Simulation summary

Compound	System	Functional	Length of the breaking C-O bond in the transition state [Å]	Transition-state imaginary-mode wavenumber with immobile slab atoms, sign dropped [1/cm]	Total net Bader charge of the adsorbed species in the TS geometry [e]	ΔZPE‡ (forward) [eV]
CHCO* → CHC* + O* on Ru(10-15)	-	rev-vdW-DF2	1.87	468	-1.31	-0.05
CH2CO* → CH2C* + O* on Ir(111)	-	rev-vdW-DF2	1.86	473	-0.79	-0.06
CH2OH* fragmentation step giving CH2* + OH* on an Pt(111) slab	-	rev-vdW-DF2	2.89	127	-0.23	-0.14
the reaction CCO* → C2* + O* on W(110)	-	rev-vdW-DF2	1.58	320	-1.97	-0.04
surface reaction CH2CO* → CH2C* + O* on the Si-terminated IrSi(011) surface (axes b < a < c)	-	rev-vdW-DF2	2.17	85	-2.14	-0.06
CCO* → C2* + O* on Ni(111)	-	rev-vdW-DF2	1.77	508	-1.33	-0.09
the reaction HCOOH* → HCO* + OH* on Mo(111)	-	rev-vdW-DF2	1.86	308	-1.07	-0.05
O loss from CH3C(O)2CHC(CH3)O* to give acac* + O* on Rh(111)	acac: acetylacetonate	rev-vdW-DF2	1.66	200	-1.25	-0.04